Calculated properties

lead hafnium ruthenium oxide (Pb2HfRuO6) in I4/m, tetragonal / r2SCAN+rVV10 / density of states within about 0.4 eV of the Fermi level 0.259 states/eV per atom / spin polarisation near the Fermi level -98.95 % / largest spin moment on one atom 1.235 μB
RuIr7 intermetallic in Fm-3m, cubic, neutral Ru on the Ir site (Ru_Ir) (next to 12 Ir), 32-atom cell / hybrid DFT (HSE06) / density of states within about 0.4 eV of the Fermi level 0.748 states/eV per atom
YAu8Al2 in C2/m, Zr substituting for Y, 1 in 4 / r2SCAN+SOC / density of states within about 0.4 eV of the Fermi level 0.284 states/eV per atom
SnGa6Cu3Ca3Si2 in C2, monoclinic / DFT (PBEsol) / density of states within about 0.4 eV of the Fermi level 0.224 states/eV per atom / energy of mixing from CaCuGa2Si and CaCuGa2Sn in the Imm2 structure 1.635 meV/atom
barium tin germanide (BaSn2Ge2) in I4/mmm, tetragonal, Ca substituting for Ba (Ca_Ba), 1 in 5 / DFT (PBEsol) / density of states within about 0.4 eV of the Fermi level 0.398 states/eV per atom
Ti6FeIn2 in P-62m, neutral Fe-on-In antisite, 27-atom cell / DFT (r2SCAN) / density of states within about 0.4 eV of the Fermi level 1.147 states/eV per atom
Zr4Mg2CN in P-3m1, trigonal, neutral native Mg interstitial (Mg_i), 32-atom cell / DFT (PBEsol) / density of states within about 0.4 eV of the Fermi level 0.635 states/eV per atom
La3Ga3Al in P-1 / DFT (r2SCAN) / density of states within about 0.4 eV of the Fermi level 0.641 states/eV per atom
hafnium tantalum niobium oxide (Hf9TaNb2O3) in P-3m1, trigonal / AM05 / density of states within about 0.4 eV of the Fermi level 0.683 states/eV per atom
InAu intermetallic in Pm-3m, cubic / OFR2 / density of states within about 0.4 eV of the Fermi level 0.395 states/eV per atom / energy of mixing from Au and In in the Im-3m structure -131.0 meV/atom
yttrium cobalt germanide (Y2Co3Ge) in R-3m, rhombohedral, neutral interstitial C (C_i), 24-atom cell / DFT (r2SCAN) (remark: doubtful: the cells may be in different spin or electronic states, so their differences needn't come from the stated change) / density of states within about 0.4 eV of the Fermi level 0.699 states/eV per atom
SrAuZn2Ga intermetallic in Fmm2, orthorhombic / DFT (PBEsol) / density of states within about 0.4 eV of the Fermi level 0.462 states/eV per atom
Ta2Al intermetallic in I4_1/amd, tetragonal, neutral Ta vacancy (V_Ta) (next to 4 Al and 8 Ta), 24-atom cell / DFT (PBEsol) / density of states within about 0.4 eV of the Fermi level 0.596 states/eV per atom
AuAg12Sn6 intermetallic in R-3, rhombohedral, neutral native Ag interstitial (Ag_i), 38-atom cell / hybrid DFT (HSE06) / density of states within about 0.4 eV of the Fermi level 0.240 states/eV per atom
CaAg6In6 intermetallic in C2/m, monoclinic, Cd substituting for Ag (Cd_Ag) (site 1 of 2), 1 in 12 / DFT (r2SCAN) / density of states within about 0.4 eV of the Fermi level 0.309 states/eV per atom
fluorite-type PtAl2 in Fm-3m, Cr substituting for Pt, 1 in 8 / DFT (PBEsol) / density of states within about 0.4 eV of the Fermi level 0.478 states/eV per atom / spin polarisation near the Fermi level -6.89 % / net spin moment of the cell 1.935 μB / largest spin moment on one atom 1.694 μB